First-principles data

K2MgCl2I2 (I4/mmm), at 2 GPa | DFT-PBEsol | optical transition energy (median): 7.896 eV
cesium hexafluororhenate(IV) (P-3m1) | DFT (r2SCAN) | optical transition energy (median): 13.34 eV
tin(II) telluride (Pnma) | DFT (r2SCAN) | optical transition energy (median): 2.481 eV | energy relative to the NiAs-type phase: -54.46 meV/atom
Cs2MgCdAg2S4 (C222) | DFT (r2SCAN) | optical transition energy (median): 6.243 eV
Pb3Te2Br2 (C2/m), biaxially strained by +0.75% in the (001) plane | DFT (r2SCAN) | optical transition energy (median): 3.337 eV | ΔE vs. the undeformed cell: 0.608 meV/atom | average in-plane stress (tensile positive): 0.373 GPa
Al5Ga3N8 (C222) | DFT (r2SCAN) | optical transition energy (median): 9.415 eV
MgCdSe2 (Amm2), biaxially strained by +0.5% in the (100) plane | DFT-PBEsol | optical transition energy (median): 5.266 eV | ΔE vs. the undeformed cell: 0.068 meV/atom | average in-plane stress (tensile positive): 0.173 GPa
selenium dioxide (Pmc21), biaxially strained by +0.75% in the (100) plane | r²SCAN+D4 | optical transition energy (median): 7.493 eV
PbHfS3 (R-3), using the BaHfS3 cell parameters | DFT (r2SCAN) | optical transition energy (median): 4.230 eV
Cs3H2F (Cmcm) | DFT-PBEsol | optical transition energy (median): 8.192 eV
lead(II,IV) oxide (Pbam) | DFT-PBEsol | optical transition energy (median): 5.036 eV
Na2CdGeS4 (Pmn21) | DFT (r2SCAN) | optical transition energy (median): 6.747 eV
SnGe2SiO8 (P-4) | DFT-PBEsol | optical transition energy (median): 9.556 eV
cesium tin bromide (P4/mbm) | revTPSS | optical transition energy (median): 3.865 eV
Mg2HgCdTe4 (P3m1) | HSE06+BSE | optical transition energy (median): 3.904 eV
strontium orthostannate (P42/ncm) | BEEF-vdW | optical transition energy (median): 8.145 eV
CsKTeF6 (P312) | DFT-PBEsol | optical transition energy (median): 8.435 eV
Pb2LaNbO6 (C2/m) | DFT-PBEsol | optical transition energy (median): 5.555 eV
tetragonal bismuth oxide bromide, biaxially strained by -4.5% in the (001) plane | LAK | optical transition energy (median): 6.698 eV
chalcopyrite MgSiAs2 (I-42d), +2.25% shear strain between [100] and [001] | TASK | optical transition energy (median): 5.465 eV
lithium barium orthosilicate (I-42m) | G0W0+BSE | optical transition energy (median): 10.75 eV
HfGeO4 (I41/a), +2.4% biaxial strain in the (110) plane, other dimensions held | DFT-PBEsol | optical transition energy (median): 8.732 eV | ΔE vs. the undeformed cell: 17.01 meV/atom | average in-plane stress (tensile positive): 11.03 GPa
CdI2-type silicon disulfide | rev-vdW-DF2 | optical transition energy (median): 6.136 eV
zinc aluminate (I41/amd), using the ZnV2O4 cell parameters | DFT-PBEsol | optical transition energy (median): 10.79 eV
SrCa2Te3 (P-3m1) | HSE06+BSE | optical transition energy (median): 4.678 eV
CaHfPb2O6 (F-43m) | HSE06+BSE | optical transition energy (median): 6.497 eV
Sn3PbO8 (Pm), +2% biaxial strain in the (001) plane, other dimensions held | DFT-PBEsol | optical transition energy (median): 5.752 eV | ΔE vs. the undeformed cell: 8.600 meV/atom | average in-plane stress (tensile positive): 5.751 GPa
CaIrO3-type magnesium metagermanate, biaxially strained by -2% in the (100) plane | DFT-PBEsol | optical transition energy (median): 10.59 eV | ΔE vs. the undeformed cell: 11.47 meV/atom | average in-plane stress (tensile positive): -10.02 GPa
cinnabar-type cadmium telluride | WC | optical transition energy (median): 3.176 eV
Ca3PSb (Pmmn), using the Sr3PSb cell parameters | TASK | optical transition energy (median): 4.417 eV
Rb2CsYF6 (Fm-3m) | DFT (r2SCAN) (remark: doubtful: two programs disagree under PBEsol) | optical transition energy (median): 14.29 eV
PbZrS3 (Pm-3m) | TPSS | optical transition energy (median): 2.757 eV